Crystal  Space group  System  Theory  Remark  Result  observed
B19 TiPt  Pmma  -  r2SCAN  -  density of states within about 0.2 eV of the Fermi level 0.864 states/eV per atom; mean Fermi velocity 3.682 10⁵ m/s  -
rhombohedral LiCaRuGa3  No. 160  biaxial ε_∥ = +0.75%, (0001) plane  r2SCAN+SOC  -  density of states within about 0.2 eV of the Fermi level 0.586 states/eV per atom; energy relative to the unstrained cell 0.891 meV/atom; mean in-plane stress, positive in tension 1.065 GPa  -
tetragonal LaMgGa2Al  No. 119  -  r2SCAN  -  density of states within about 0.2 eV of the Fermi level 0.457 states/eV per atom; Drude plasma energy (mean over directions) 3.729 eV; Drude plasma energy (in the basal plane) 3.396 eV; Drude plasma energy (along c) 4.318 eV; resistivity times mean free path, ρλ (mean over directions) 17.61 10⁻¹⁶ Ω m²; resistivity times mean free path, ρλ (in the basal plane) 22.50 10⁻¹⁶ Ω m²  -
tetragonal MgIn3  No. 139  -  r2SCAN+rVV10  -  density of states within about 0.2 eV of the Fermi level 0.378 states/eV per atom; mean Fermi velocity 12.90 10⁵ m/s  -
tetragonal TaVSi2Sb2  No. 99  -  MS2  -  density of states within about 0.2 eV of the Fermi level 0.203 states/eV per atom  -
tetragonal NbCuRhAl  No. 99  -  WC  -  density of states within about 0.2 eV of the Fermi level 0.635 states/eV per atom; mean Fermi velocity 3.935 10⁵ m/s  -
tetragonal AuInSn  No. 131  -  HSE06  -  density of states within about 0.2 eV of the Fermi level 0.368 states/eV per atom  -
CrB-type VB  Cmcm  -  LDA  -  density of states within about 0.2 eV of the Fermi level 0.298 states/eV per atom; mean Fermi velocity 4.058 10⁵ m/s  -
tetragonal HfMo3N4  No. 139  using the HfTi3N4 cell parameters  HSE06  -  density of states within about 0.2 eV of the Fermi level 0.462 states/eV per atom  -
In2NAs  P-4m2  -2.4% biaxial strain in the (001) plane, other dimensions held  PBEsol  -  density of states within about 0.2 eV of the Fermi level 0.216 states/eV per atom; mean Fermi velocity 3.135 10⁵ m/s; energy relative to the unstrained cell 14.64 meV/atom; mean in-plane stress, positive in tension -4.870 GPa  -
CuAl2-type Ta2Ni  I4/mcm  -  rev-vdW-DF2  -  density of states within about 0.2 eV of the Fermi level 1.024 states/eV per atom  -
rhombohedral Ge9C  No. 160  -  r2SCAN+rVV10  -  density of states within about 0.2 eV of the Fermi level 0.063 states/eV per atom  -
rhombohedral CoNi3  No. 166  biaxial ε_∥ = +0.8%, (0001) plane  HSE06  -  density of states within about 0.2 eV of the Fermi level 0.432 states/eV per atom; spin polarisation near the Fermi level -48.81 %; largest spin moment on one atom 2.128 μB; energy relative to the unstrained cell 21.49 meV/atom; mean in-plane stress, positive in tension 7.831 GPa  unstrained CoNi3 (Fm-3m): ordered moment 1.9 μB (for Co, neutron diffraction)
orthorhombic TiWCoCu  No. 47  uniaxial strain ε = -1% along [001]  HISS  -  density of states within about 0.2 eV of the Fermi level 0.556 states/eV per atom; mean Fermi velocity 4.512 10⁵ m/s; energy relative to the unstrained cell 0.463 meV/atom; uniaxial stress, positive in tension -0.879 GPa  -
cubic IrGa2  No. 225  -  revTPSS  -  density of states within about 0.2 eV of the Fermi level 0.431 states/eV per atom; mean Fermi velocity 8.700 10⁵ m/s  -
orthorhombic InB3N2As2  No. 38  -  GFN1-xTB (tight binding)  doubtful: it relaxed to a cell whose proportions differ from the given one's by over 8%  density of states within about 0.2 eV of the Fermi level 0.272 states/eV per atom  -
cubic ScTiCo4  No. 216  using the ScHfCo4 cell parameters  PBEsol  -  density of states within about 0.2 eV of the Fermi level 1.299 states/eV per atom; spin polarisation near the Fermi level -35.26 %; largest spin moment on one atom 0.842 μB  -
tetragonal Y2SiS  No. 123  using the Y2SiSe cell parameters  TM  -  density of states within about 0.2 eV of the Fermi level 0.197 states/eV per atom; mean Fermi velocity 5.478 10⁵ m/s  -
TaNi5  Cmmm  -0.75% biaxial strain in the (001) plane  r2SCAN+rVV10  -  density of states within about 0.2 eV of the Fermi level 0.780 states/eV per atom; energy relative to the unstrained cell 1.295 meV/atom; mean in-plane stress, positive in tension -2.395 GPa  -
Co3Si  Pm-3m  -  HSE06  -  density of states within about 0.2 eV of the Fermi level 0.274 states/eV per atom; spin polarisation near the Fermi level -5.81 %; largest spin moment on one atom 1.776 μB  -
Sr2CuZnO4  P4/mmm  +2% biaxial strain in the (001) plane  optB88-vdW  -  density of states within about 0.2 eV of the Fermi level 0.092 states/eV per atom  -
orthorhombic Ga4NAs3  No. 38  using the Al4NAs3 cell parameters  HSE03  -  density of states within about 0.2 eV of the Fermi level 0.075 states/eV per atom  -
LaRhGe3  I4mm  on the lattice of LaCoGe3  mBEEF  -  density of states within about 0.2 eV of the Fermi level 0.299 states/eV per atom  -
AgGeSb  P63mc  on the lattice of NaGeSb  r2SCAN-L  -  density of states within about 0.2 eV of the Fermi level 0.283 states/eV per atom  -